Simulation summary

Cl_Cu substitution at the (101)[010] STGB in θ-CuAl<sub>2</sub> (1.08 solute atoms per nm²) was studied in PBEsol (remark: not checked against measurements; a lower structure of the clean boundary exists), where its segregation energy from the same sort of site in bulk CuAl2 (negative if bound) (most stable site) equals -1.01 eV.